Simulation summary

Within PBEsol, BaO₈PbSc₄ (#6) is found to have a volume of 17.9 Å³/atom.

Within MACE-MPA-0 (machine-learned potential), Ti6FeGa2 (P-62m) is found to have a volume of 15.8 Å³/atom.

Within PBEsol, F₆InIr (#148) is found to have a volume of 13.3 Å³/atom.

Ni₂Pd₄TaV (#21) was studied in r2SCAN, where its volume equals 13.8 Å³/atom.